DFT results

DFT-PBEsol run on PbVCs2I6 (space group Fm-3m) finished: net magnetic moment μ = 0.30 μB/atom
vdW-DF-cx run on TiNbW2Co8 (space group P3m1) finished: net magnetic moment μ = 0.10 μB/atom